BaAg$_2$SnSe$_4$ (space group I222) | r²SCAN+rVV10 | first-neighbor distance r(Sn–Se): 2.54 Å | first-neighbor distance r(Ag–Se): 2.57 Å | first-neighbor distance r(Ba–Se): 3.41 Å
BaSr$_2$V$_2$O$_8$ (space group R-3m) | r2SCAN | computed direct band gap: 4.26 eV